Calculated properties

According to r2SCAN ΔSCF, As on Si's site next to a vacancy of Si in 4H-SiC (space group P63mc) (4H polytype, charge -3, on the Si site with 4 C at 1.88 to 1.89 Å and the Si site with 4 C at 1.89 to 1.90 Å, atom: C with 3 Si at 1.77 Å, 2.1 Å from the defect) (remark: such values missed their lab check) has a C 1s core-level shift relative to the same site in the perfect crystal of -3.03 eV, a ΔE_B(C 1s) relative to the perfect-crystal C site average of -3.06 eV, an initial-state C 1s binding-energy shift with respect to the corresponding site in the pristine crystal of -2.88 eV and a final-state relaxation contribution to the C 1s BE shift from the perfect-lattice value at the same site of -0.15 eV.

According to LAK on r2SCAN geometries, an O atom (bonded to 2 Ga and 1 Zn; 2.60 Å from the defect) at an O vacancy (charge +2; the missing O was bonded to 2 Ga and 1 Zn; nearest metals Zn at 2.1 Å, Ga at 2.4 Å, Ga at 2.6 Å, Ga at 2.9 Å and Ga at 3.2 Å) in a-Ga-Zn-O (cation ratio Ga:Zn = 5:1) (remark: such values missed their lab check; a learned potential made the glass) has a ¹⁷O C_Q of 4.61 MHz.

At the G0W0@ωB97X-D3(BJ)//ωB97X-D3(BJ) level, gaseous CuClBr (name: bromochlorocopper) (remark: not checked against measurements) shows an ionisation energy of occupied level 7, counted from the highest, degenerate levels grouped of 12.1 eV, an ionisation energy of occupied level 8, counted from the highest, degenerate levels grouped of 12.2 eV, an ionisation energy of occupied level 9, counted from the highest, degenerate levels grouped of 12.3 eV, an ionisation energy of occupied level 10, counted from the highest, degenerate levels grouped of 12.4 eV, an ionisation energy of occupied level 11, counted from the highest, degenerate levels grouped of 12.4 eV and an ionisation energy of occupied level 12, counted from the highest, degenerate levels grouped of 13.4 eV.

At the r2SCAN+rVV10 level, one CH4 molecule in amorphous As2Se3 (at one cell's bottleneck, in a ring of 6 As and 5 Se atoms, centred 2.08 Å from the nearest atom of the undisturbed glass, closest contact H to As 2.60 Å) (remark: a learned potential made the glass; one of the path's saddles is unconfirmed, so the barrier may be too low; a lower path may be missing) shows a hopping distance for the barrier crossing of 4.8 Å, a maximum net displacement of a glass atom in the jump over the barrier of 1.5 Å, an activation energy for that single hop out of the shallower well (coarser computational settings) of 0.42 eV and a single-jump E_a from the more stable side (coarser settings) of 0.84 eV.

At the LC-ωPBE-D3(BJ)/SMD//B3LYP-D4 level, reaction of In(OH)2(H2O)-OGa(OH)2(H2O) with HF2⁻ in water breaking the In-O bond (cluster model of an In, Ga, Zn or Sn oxide such as IGZO or ITO) (1 M etchant, 3 more waters treated explicitly, bond from the metal to the incoming group forms first) (remark: this method missed its lab check; includes the metal's uptake of water; the metal may hold too few waters; forms with a further bridge, which can be much lower, were left out) shows a ΔG_TS2 relative to the free reactants (In-F bond forming, T = 25 °C) of -26.8 kJ/mol.

At the RPBE on r2SCAN geometries level, vacancy-assisted Y migration in MoSi2 (molybdenum disilicide) (space group I4/mmm, #139) (on the Mo sublattice, in a pair with one Mo vacancy) (remark: not checked against measurements; may not be converged with the cell's size) shows a solute–vacancy binding energy (positive = attractive) of 0.34 eV.

According to RPBE, Co on the Si site at the (113) twin boundary in C54 TiSi2 (solute coverage of one atom per 0.72 nm², a < b < c setting) (remark: not checked against measurements; the fracture surfaces are metastable; a lower, rearranged form isn't counted; may depend strongly on the coverage) has a change in Griffith work of interfacial separation per solute atom (Rice-Wang, negative if embrittling), solute at the energetically preferred site on either fracture surface of 0.68 eV.

At the r2SCAN on PBEsol geometries level, V randomly substituted for W in W (tungsten) (space group Im-3m, #229) (defect-to-lattice-site ratio 25.0:100) shows an approximate W share of the projected DOS at the Fermi level of 66 % and an approximate V share of the projected DOS at the Fermi level of 34 %.

According to r2SCAN+rVV10, an O atom (bonded to C, and to Zr of the surface) of intact adsorbed EtCOOH on hydroxylated m-ZrO2(-111) at a bridging OH coverage of 4.5 nm⁻² (at a coverage of 0.75/nm²) (remark: at best metastable, as a reacted form is lower; a bond of the surface opens) has an interatomic distance between bonded O and C atoms of 1.25 Å, a bond length between adsorbate O and surface Zr of 2.22 Å and a height z (z = 0 at the top heavy atom of the adsorbate-free surface) of 0.7 Å.

At the r²SCAN level, HfO2 in the polar orthorhombic Pca2_1 structure with Se substituted on 1.56% of the anion sites (uniform P → −P switching, polar ↔ spacer layer conversion, unstressed Hf32O63Se cell) (remark: not checked against measurements) shows a polarization switching barrier of 50.9 meV per formula unit, an energy difference between the reversed and initial states at fixed dopant positions of 23.7 meV per formula unit and a P_s = ΔP/2 along the c axis of 50.2 μC/cm².

According to HSE, N on Ge's site next to interstitial O in diamond-cubic Ge (space group Fd-3m) (at the measured lattice, charge 0, spin 1/2, about C1 symmetry, nucleus: Ge with 4 Ge at 2.45 Å, 4.03 Å from the atom with the most spin, the lower in isotropic coupling's size of 2 such) has a Voronoi atomic spin population ρ of 0.037 electrons, a local s-channel spin population (PAW-sphere projection) of 0.004 electrons, an atomic p spin population ρ_p (PAW sphere) of 0.018 electrons and a d contribution to the site's PAW-sphere spin magnetisation of 0.001 electrons.

At the RPBE at r2SCAN's lattice level, Ge on La's site next to interstitial H in hexagonal La2O3 (space group P-3m1) (charge +2, C1 symmetry) shows a H-O bond distance at the defect site of 0.984 Å and a H...O separation between the hydrogen of the defect and the closest acceptor it points towards of 1.853 Å.